DFT results

K4ZrTe4 [P42/nmc] | r2SCAN+rVV10 shifted to the HSE06 gap | ordinary-ray index of refraction at a wavelength of 589 nm: 2.33 | refractive index along the c axis at 589 nm: 2.31
MgMo6S8 [R-3] | r²SCAN | ωp: 1.72 eV | rms electron group velocity at EF: 1.83 ×10⁵ m/s | bulk resistivity × electron mean free path: 32.5 ×10⁻¹⁶ Ω m² | lowest plasma frequency ωp: 1.63 eV | Drude plasma energy (maximum over directions): 1.87 eV | resistivity scaling figure of merit ρλ for the best axis: 27.9 ×10⁻¹⁶ Ω m²
RbTlSiTe2S [C2/m] | r2SCAN+rVV10 | Vzz at the Rb nucleus: 2.77 ×10²¹ V/m² | Rb quadrupolar asymmetry parameter ηQ: 0.50 | magnitude of CQ(Rb): 8.94 MHz | highest Rb NQR frequency: 4.65 MHz | Vzz at the Tl nucleus: -8.27 ×10²¹ V/m² | Tl quadrupolar asymmetry parameter ηQ: 0.05
C2H6F3NOSi [P21/c] | r2SCAN+rVV10 shifted to the HSE06 gap | direct absorption onset at α = 1 μm⁻¹: 7.62 eV | calculated absorption threshold measured from the band-gap energy: 0.08 eV | direct absorption onset at α = 10 μm⁻¹: 7.74 eV | direct-transition absorption coefficient α(589 nm): 0.00 per μm | photovoltaic efficiency limit of a 0.5 μm film from direct optical transitions: 0.0 %